DFT results

BaSr2Ga4O9 [No. 155], lattice parameters set to BaSr2In4O9 values
functional: vdW-DF-cx
calculated energy gap: 0.73 eV

BaPt2Au4 [I4/mmm]
functional: hybrid DFT (HSE06)
V/N: 19.9 Å^3/atom

MgGeN2 [R-3m]
functional: PET-OMAD-S (machine-learned potential)
remark: without LO-TO splitting
top zone-centre optical mode: 674 cm-1

ScPd2Cu [No. 123]
functional: hybrid DFT (HSE06)
calculated energy gap: 0.00 eV